Computed values

With HSE06, we obtain for V_O + 2 H near the amorphous SiO2/amorphous InGaZnO4 interface, model 2 (at a depth of 5.7 Å in amorphous SiO2 from interface 1) (remark: one site in one model; the passivant doesn't stay bonded at the defect) an integrated spin density in charge state +2 of 0.00 μB.